Calculated properties

When AuKS (Cmcm, No. 63) is calculated with r²SCAN+rVV10, the nearest neighbours (Au–S) is 2.32 Å and the nearest neighbours (K–S) is 3.19 Å.

When HgRbF5 (C2/m, No. 12) is calculated with r2SCAN meta-GGA, the nearest neighbours (Hg–F) is 1.93 Å and the nearest neighbours (Rb–F) is 2.79 Å.

When Pt2CuAg (R3m) is calculated with r2SCAN meta-GGA, the nearest neighbours (Pt–Cu) is 2.62 Å and the nearest neighbours (Ag–Ag) is 2.76 Å.

When CdAc6Si2S14 (P3, No. 143) is calculated with r²SCAN+rVV10, the nearest neighbours (Si–S) is 2.10 Å, the nearest neighbours (Cd–S) is 2.73 Å and the nearest neighbours (Ac–S) is 2.97 Å.

We ran r2SCAN meta-GGA on HfZrNiSi2 (C2/m) and found that its nearest neighbours (Ni–Si) is 2.26 Å, its nearest neighbours (Hf–Si) is 2.69 Å and its nearest neighbours (Zr–Si) is 2.77 Å.

We ran r2SCAN meta-GGA on KGaS2O8 (C2/m, No. 12) and found that its nearest neighbours (S–O) is 1.44 Å, its nearest neighbours (Ga–O) is 1.93 Å and its nearest neighbours (K–O) is 2.82 Å.

When GaSc2Ge2 (Immm, No. 71) is calculated with r2SCAN meta-GGA, the nearest neighbours (Ge–Ge) is 2.49 Å, the nearest neighbours (Ga–Ge) is 2.61 Å and the nearest neighbours (Sc–Ge) is 2.86 Å.

When Cs2CaCdP2 (P-4m2) is calculated with r²SCAN+rVV10, the nearest neighbours (Ca–P) is 2.80 Å, the nearest neighbours (Cd–P) is 2.80 Å and the nearest neighbours (Cs–P) is 3.67 Å.